DFT results

| compound | space group | case | method | remark | result | measured |
|---|---|---|---|---|---|---|
| Al(CH3)2BrCl* → Al(CH3)2Br* + Cl* step on the Al-terminated γ-TiAl(110) slab | - | - | optB88-vdW//rev-vdW-DF2 | the same calculation in rev-vdW-DF2 missed its lab check; no saddle, as the path falls straight to the products | ΔE_max of the proposed path vs. adsorbed reactant 0.64 eV | - |
| free pair of neutral oxygen and palladium atoms | - | lowest electronic state found, head-on collision, by centre-of-mass energy | scalar-relativistic ωB97M-V | not checked against measurements | distance of closest approach r0 at E = 1 eV 1.451 Å; distance of closest approach r0 at E = 3 eV 1.383 Å; distance of closest approach r0 at E = 10 eV 1.245 Å; distance of closest approach r0 at E = 30 eV 1.068 Å; distance of closest approach r0 at E = 100 eV 0.843 Å; distance of closest approach r0 at E = 300 eV 0.647 Å | - |
| the Σ17 (334)[1-10] symmetric tilt grain boundary in fcc Al | - | - | DFT (r2SCAN) | not checked against measurements | work of separation from the relaxed surface energies of the pristine crystal 1.48 J/m2; single-crystal cleavage work parallel to the boundary planes 1.99 J/m2 | - |
| Ga-Zn-O in the amorphous phase (Ga:Zn at. ratio 1:2) | - | Ga atom (neighbours O at 1.82, 1.87 and 1.88 Å; nearest metal Zn at 2.85 Å; 1.79 Å from the defect) with the most spin in its sphere at an O vacancy (charge +1; the missing O was bonded to 1 Ga and 2 Zn; nearest metals Zn at 1.4 Å, Ga at 1.8 Å, Zn at 3.0 Å, Zn at 3.3 Å and Ga at 3.4 Å) | LAK on r2SCAN geometries | a learned potential made the glass; this form is never the stable one in HSE06 | l = 0 component of the spin population in the atom's PAW augmentation sphere 0.104 electrons; l = 1 projected spin population in the atom's PAW augmentation sphere 0.111 electrons; d spin density integrated over the atom's PAW sphere 0.003 electrons | - |
| cleavage of the Si–H bond in the SiH2(GeH3)–H cluster model of SiGe by OH⁻ in aqueous solution | - | 3 further explicit waters, etchant at 1 mol/L, associative path | B3LYP-D4/C-PCM | this method missed its lab check | increase in Gibbs energy at 25 °C across the pair of points setting the barrier in ωB97M-V 92.1 kJ/mol | - |
| reaction Mo(acac)* → Mo(CH3C(O)CHC(CH2)O)* + H* on Mo(321) | - | acac: acetylacetonate | RPBE//rev-vdW-DF2 | - | Ea from the adsorbed reactant 0.46 eV | - |
| silyl-transfer reaction Si(OCH3)4 + Si2H6 → CH3OSi(OCH3)(SiH3)OCH3 + SiH3OCH3 in the gas phase | - | - | r2SCAN-D4//ωB97X-D3(BJ) | not checked against measurements | singlet TS enthalpy relative to isolated reactants (T = 298 K) 173.8 kJ/mol | - |
| inward hopping of H at the Si termination of tetragonal WSi2(112) | - | the most weakly bound atom of an adsorbed layer of 9.7 H atoms/nm² (8 per cell), with the others left on the surface, from its most stable site on the surface to that up to 2.15 Å deep | BEEF-vdW on rescaled rev-vdW-DF2 geometries | not checked against measurements | overall energy barrier without zero-point correction 1.69 eV | - |
| amorphous In-Ga-Zn oxide (In:Ga:Zn = 2:1:2) | - | O atom (bonded to 3 In and 1 Zn at 1.92 to 2.27 Å), defect-free, quenched sample 4 | r2SCAN with semicore states | such values missed their lab check; a learned potential made the glass | ¹⁷O C_Q 1.31 MHz | - |
| In-Ga-O in the amorphous phase (In:Ga at. ratio 1:1) | - | O atom (bonded to 4 In; 2.88 Å from the defect) at an O vacancy holding one H (charge +1; as H on metal; the missing O was bonded to 3 In and 1 Ga; nearest metals Ga at 1.8 Å, In at 2.3 Å, In at 2.4 Å, Ga at 3.2 Å and In at 3.3 Å) | DFT (r2SCAN) | not checked against measurements; a learned potential made the glass; without the cell's charged background, about 0.2 eV higher per unit of positive charge; with the core hole its sign may differ | initial-state chemical shift of the O 1s binding energy from its mean in the defect-free film 0.48 eV; initial-state O 1s core-level binding energy shift relative to the same atom in the defect-free structure 0.31 eV | - |
| In-Zn-O in the amorphous phase (In:Zn at. ratio 1:1) | - | O atom (bonded to 1 In and 3 Zn; 3.18 Å from the defect) at an O vacancy (charge +2; the missing O was bonded to 1 In and 3 Zn; nearest metals Zn at 1.9 Å, In at 2.1 Å, Zn at 2.2 Å, Zn at 3.1 Å and Zn at 3.2 Å) | HSE06 on r2SCAN geometries | such values missed their lab check; a learned potential made the glass | ¹⁷O C_Q -1.28 MHz | - |
| bare (001) face of beta-Mo2N | - | - | PBEsol ΔSCF on r2SCAN+rVV10 geometries | its lab check passed, but had no case like this; its calibration, in a metal, may not carry over | EB(Mo 3d5/2) in the bulk (interior line, EF = 0, calibrated to one experimental peak) 228.30 eV | - |
| beta-Ga2O3 | C2/m | Mn on Ga's site, charge +1, spin 3/2, on the Ga site with 6 O at a mean 2.00 Å, about Cs symmetry, nucleus: O with 3 Ga at 1.89 to 2.13 Å and 1 Mn at 1.92 Å, 1.92 Å from the atom with the most spin | PBEsol on HSE06 geometries | - | ¹⁷O hyperfine coupling (Axx + Ayy + Azz)/3 0.09 MHz; ¹⁷O axial hyperfine parameter b with A∥ = a + 2b 2.15 MHz; Voronoi spin population of the atom -0.003 electrons | - |
| gas-phase dissociative electron attachment e⁻ + Ir(acac)(cod) → Ir(cod) + acac⁻ | - | acac: acetylacetonato, cod: 1,5-cyclooctadiene | PBE0-D3(BJ)//ωB97X-D3(BJ) | not checked against measurements | thermochemical reaction threshold ΔE(0 K) 2.36 eV | - |
| amorphous oxide with a metal composition of In:Ga:Zn = 1:3:2 | - | O atom (bonded to 2 Ga and 1 Zn; 2.64 Å from the defect) at interstitial H (charge +1; as a hydroxyl; nearest metals Zn at 2.4 Å, Zn at 2.5 Å, Ga at 2.6 Å, Zn at 2.7 Å and In at 2.7 Å) | LAK on r2SCAN geometries | such values missed their lab check; a learned potential made the glass | ¹⁷O C_Q 4.32 MHz | - |
| InGaZnO4 | P2/m | Sn on In's site next to a vacancy of Zn, Ga and Zn ordered in rows, charge 0, spin 1/2, on the In site with 6 O at a mean 2.19 Å, about C1 symmetry, nucleus: Sn with 6 O at 2.02 to 2.15 Å, part of the defect, 4.66 Å from the atom with the most spin | r2SCAN on HSE06 geometries | this charge is never the stable one; the isotropic part lacks core polarization | ¹¹⁹Sn isotropic hyperfine parameter 29.0 MHz; anisotropic part (A∥ − a)/2 of the ¹¹⁹Sn hyperfine interaction -0.64 MHz | - |
| gaseous InCp | - | name: (cyclopentadienyl)indium | binary-encounter-Bethe (BEB) theory on Hartree-Fock orbitals with an ωB97M-V threshold | not checked against measurements | maximum total electron-impact ionization cross section 15.4 Å²; electron energy at which the ionization cross section peaks 70 eV | - |
| wurtzite ZnO | P63mc | substitutional copper on the zinc site complexed with a zinc vacancy defect, charge 0, spin 3/2, about C1 symmetry, nucleus: O with 1 Cu at 1.82 Å and 2 Zn at 1.95 Å, 1.82 Å from the atom with the most spin | PBEsol on HSE06 geometries | another electronic state than HSE06's; sensitive to the k-mesh | ¹⁷O hyperfine coupling (Axx + Ayy + Azz)/3 -9.54 MHz; ¹⁷O axial hyperfine parameter b with A∥ = a + 2b -9.52 MHz; nuclear quadrupole coupling constant of ¹⁷O -3.08 MHz; Voronoi spin population of the atom 0.404 electrons | - |
| cubic InAs | F-43m | lithium at an interstitial site, charge +1, no free-carrier scattering, 1e20 defects/cm³ | HSE06 (partly with r2SCAN force constants) + T-matrix and Boltzmann transport | the same calculation in r2SCAN missed its lab check on dopants that give free carriers; the defect's scattering is probably a little low | phonon thermal conductivity at 300 K with mean free paths limited to 20 nm by boundary scattering 3.05 W m-1 K-1; phonon thermal conductivity at 300 K with mean free paths limited to 100 nm by boundary scattering 6.79 W m-1 K-1; phonon thermal conductivity at 300 K with mean free paths limited to 1000 nm by boundary scattering 14.6 W m-1 K-1 | - |
| Ni2Ge | P63/mmc | - | DFT (r2SCAN) | the lattice has imaginary phonons at 295 K in one or more functionals | lattice parameter a 3.978 Å; unit-cell edge length c 5.036 Å | a = 3.96 Å (NiAs type) |
| dissociative electron attachment to gas-phase RhOCl yielding Cl⁻ and RhO | - | - | CCSD(T)//ωB97X-D3(BJ) | not checked against measurements; some of this molecule's thresholds have a large triples correction | thermochemical reaction threshold ΔE(0 K) -0.21 eV | - |
| electron-induced cleavage of a free Mo(CO)5(N2) molecule into neutral Mo(CO)4(N2), the CO⁺ fragment ion and 2 outgoing electrons | - | - | PBE0-D3(BJ)//ωB97X-D3(BJ) | not checked against measurements | thermochemical reaction threshold ΔE(0 K) 15.66 eV | - |
| alpha-quartz SiO2 | P3221 | substitutional phosphorus on the silicon site complexed with an oxygen vacancy defect, net spin 1 μB at charge 0 and 0 μB at charge -1, in a metastable form at charge -1 | DFT (r2SCAN) | this method missed its lab check | (0/−1) charge transition level above the VBM 5.30 eV; (0/−1) charge transition level below the CBM 1.31 eV | - |
| monoclinic HfO2 | P21/c | interstitial Ti, net spin 1 μB at charge +3 and 0 μB at charge +2 | hybrid DFT (HSE06) | the spin is unsure; such values missed their lab check | Franck–Condon relaxation energy in charge state +3 after a vertical transition from charge state +2 0.93 eV; mean number of phonons emitted (Huang–Rhys factor) on relaxing in charge state +3 from the charge +2 geometry 27; effective harmonic phonon energy of the q = +3 potential energy curve in the +3/+2 configuration coordinate diagram 27 meV; Franck–Condon relaxation energy in charge state +2 after a vertical transition from charge state +3 0.97 eV; mean number of phonons emitted (Huang–Rhys factor) on relaxing in charge state +2 from the charge +3 geometry 30; effective harmonic phonon energy of the q = +2 potential energy curve in the +3/+2 configuration coordinate diagram 26 meV | - |
| anatase TiO2 with 2 Ga for Ti and 1 O vacancy in 8 formula units | - | lowest arrangement found, stress-free, space group C2/m | DD-PBE0 on r2SCAN+rVV10 geometries | not checked against measurements; the anatase cell is probably only metastable | theoretical energy band gap 4.37 eV | - |
| the gas-phase abstraction Nb(CH3O)5 + H → Nb(CH3O)4(HCHO) + H2 | - | - | PW6B95-D3(BJ)//ωB97X-D3(BJ) | the same calculation in ωB97M-V missed its lab check on transition metals' reaction enthalpies | 298 K reaction enthalpy -52.6 kJ/mol | - |
| SiH adsorbed on Si-terminated t-MoSi2(112) | - | - | optB88-vdW//rev-vdW-DF2 | the same calculation in rev-vdW-DF2 missed its lab check; the surface itself rearranges | ΔEf [SiH4(g)/H2(g) reference] -0.14 eV | - |
| intermediate in the gas-phase exchange of ligands between B(CH3)3 and BH3 to give BH(CH3)2 and BH2CH3 | - | singlet, with both the old and the new bonds | ωB97X-D3(BJ) | - | distance between the B and C atoms whose bond is broken in the reaction 1.81 Å; Mayer bond index of the B-C bond that the reaction cleaves 0.58; distance between the B and H atoms whose bond is broken in the reaction 1.29 Å; Mayer bond index of the B-H bond that the reaction cleaves 0.50; distance between the B and H atoms that become bonded in the reaction 1.34 Å; Mayer bond index of the B-H bond that the reaction creates 0.44 | - |
| gaseous B(CH2Ph)Cl2 | - | name: (benzyl)dichloroborane | ωB97M-V//ωB97X-D3(BJ) | - | B 2p character of the excess-electron orbital in the relaxed anion 52 %; Cl 3p character of the excess-electron orbital in the relaxed anion 17 %; B 2s character of the excess-electron orbital in the relaxed anion 12 %; C 2p character of the excess-electron orbital in the relaxed anion 7 %; portion of the geometry-optimised anion's extra-electron orbital falling outside the shells occupied in the free atoms 10 %; RMS orbital radius of the additional electron in the relaxed negative ion 2.0 Å | - |
| reactant complex of the gas-phase reaction MoO2Br2 + Si(O)(OSiH3)2 → MoO2(OSiBr(OSiH3)2)Br | - | singlet; second reactant: a molecular model of a silanone, which is an Si=O; surface modeled: silica | ωB97X-D3(BJ) | - | ΔS with respect to the free reactants at 298 K and 1 bar -196.2 J/(mol K); length of the shorter additional bond between the reactants (Mo-O) 2.30 Å; bond order (Mayer) of the shorter extra molybdenum–oxygen bond joining the two reactants 0.23; Mo–O bond length for the longer additional bond between the two reactants 2.35 Å; Mayer bond order of the longer additional Mo-O bond between the two reactants 0.21; net Hirshfeld charge on the first reactant moiety 0.20 e | - |
| amorphous oxide with a metal composition of In:Ga:Zn = 3:1:1 | - | O atom (bonded to 3 In; 2.73 Å from the defect) at an O vacancy holding one H (charge -1; as H on metal; the missing O was bonded to 2 In and 2 Zn; nearest metals Ga at 1.6 Å, In at 1.6 Å, Zn at 2.1 Å, Ga at 3.2 Å and Zn at 3.4 Å) | HSE06 on r2SCAN geometries | such values missed their lab check; a learned potential made the glass; it may ionize in a larger cell; metals trap two of the electrons, and in HSE06 such forms are almost never as stable as charge +1 | ¹⁷O C_Q 6.32 MHz | - |
| YF3 (010) surface | - | reaction Y(NMe2)* + 2 F* → Y vacancy + YF2(NMe2)(g) at a top Y atom (originally bonded to 8 F), 1.66 nm² cell | rev-vdW-DF2//r2SCAN+rVV10 | not checked against measurements | energy required for desorption of the etch product 5.51 eV | - |